{"compound": "Pb2SbTaS6", "space_group": "C2/m", "method": "PBE0", "calculated bandgap [eV]": 1.50}
{"compound": "CaSnF2I2", "system": "2D slab", "method": "r2SCAN", "remark": "doubtful", "EA [eV]": 3.58}
{"compound": "MoGeSi", "space_group": "I4mm", "system": "+2% (001) biaxial strain, out-of-plane dimension fixed", "method": "r2SCAN", "calculated bandgap [eV]": 0.00}
{"compound": "ZnHgSSe", "space_group": "P3m1", "method": "PET-OMAD-S (machine-learned potential)", "average volume per atom [Å3/atom]": 23.8}